Calculated properties

Calculations on a two-dimensional crystal of BN (space group No. 187) (5 ML) with LDA yield an E_vac − E_CBM of 1.8 eV. As measured, BN (cubic, F-43m) has an electron affinity of -0.3 eV. Calculations on a two-dimensional crystal of CdI2-type MgI2 (2 ML) with r2SCAN+D3(BJ) yield an E_vac − E_CBM of 2.5 eV. Calculations on the (11-20) surface plane of Hg2SeTe (space group No. 160) (thickness t = 6.7 Å) with PBEsol yield an E_vac − E_CBM of 4.4 eV. Calculations on a two-dimensional crystal of HfSSe (space group No. 11) (layer number N = 1) with HSE06@PBE yield an E_vac − E_CBM of 4.6 eV. With PBE, we obtain for the (110) surface plane of BC2N (space group No. 17) (thickness t = 12.8 Å) an E_vac − E_CBM of 5.2 eV. With vdW-DF-cx, we obtain for the (11-20) surface of AlBNSb (space group P3m1) (5.1 Å film) an E_vac − E_CBM of 4.5 eV. With PBEsol, we obtain for the (11-20) surface plane of MgSiN2 (space group No. 160) (thickness t = 9.2 Å) an E_vac − E_CBM of 3.2 eV. Calculations on the (10-10) surface plane of Al5InSb6 (space group No. 157) (thickness t = 13.1 Å) with r²SCAN yield an E_vac − E_CBM of 3.9 eV. With PBE, we obtain for the (11-20) surface of Al2NP (space group P3m1) (6.9 Å film) an E_vac − E_CBM of 3.7 eV. With PBE, we obtain for the (100) surface of Lu2Si3N4O3 (space group P-421m) (7.6 Å film) an E_vac − E_CBM of 3.2 eV. Calculations on the (001) surface plane of pyrite-type PtP2 (thickness t = 5.7 Å) with HSE06 yield an E_vac − E_CBM of 4.8 eV. Calculations on a two-dimensional crystal of WS3 (space group No. 130) (layer number N = 1) with PBE+rVV10L yield an E_vac − E_CBM of 4.7 eV. With r²SCAN, we obtain for the (100) surface of HfZrO4 (space group Cmmm) (6.8 Å film) an E_vac − E_CBM of 3.1 eV. Calculations on the (100) surface of Mg2Ge3O8 (space group C2/m) (4.9 Å film) with PBE+D3(BJ) yield an E_vac − E_CBM of 2.1 eV. With HSE06, we obtain for a two-dimensional crystal of PtS2 (at an in-plane biaxial strain of +2%) an E_vac − E_CBM of 4.4 eV. Calculations on the (11-20) surface plane of InGaPSb (space group No. 160) (thickness t = 4.3 Å) with PBE+D3 yield an E_vac − E_CBM of 3.7 eV.